Simulation summary

* TlBa2F7 in P21/c: HSE06 calculated Eg^dir 5.71 eV
* tetragonal Ru3Fe2Ta2 in #139: r2SCAN largest local moment 3.20 μB, magnetization 0.84 T, magnitude of the spin polarization at the Fermi level 12 %, ferromagnetic stabilization energy relative to the lowest competing magnetic order 15 meV per magnetic atom
* Na2Ca6Mn8Si15H3O42(BO3) in P1: r2SCAN+U ΔEf -2.80 eV/atom
* 2H-WSeS in P63mc, neutral W vacancy, W-rich: r2SCAN+rVV10 defect formation energy 5.98 eV
* tetragonal Sn2K2O3 in #134: r2SCAN+rVV10 ΔEf -1.63 eV/atom
* MgCu3 in R-3m, (10-11) surface: r2SCAN electron work function 3.77 eV
* tetragonal ZnLi2SiTe4 in #82: r2SCAN+rVV10 bulk modulus B 32 GPa
* hexagonal Ge2Nb3V6S6 in #189: a learned potential, on a structure that the potential relaxed and DFT didn't MLIP-relaxed volume (no DFT relaxation) 16.12 A^3/atom, MLFF formation energy E_form of the MLFF-optimised structure without DFT re-optimisation -0.843 eV/atom, MLP-predicted formation energy with respect to competing phases for a structure relaxed by the MLP only, without DFT 106 meV/atom